DFT results

[r²SCAN] Ba4Zr27InPb4 (space group Cmm2): formation energy per atom = -0.09 eV/atom
[r2SCAN+rVV10] Cu2Bi3I2 (space group R-3m): formation energy per atom = 0.06 eV/atom
[r²SCAN] Zr12Co4As13 (space group P-3m1): formation energy per atom = -1.06 eV/atom
[r2SCAN+U+rVV10] tetragonal CuGeO3 (space group I41/amd): formation energy per atom = -1.42 eV/atom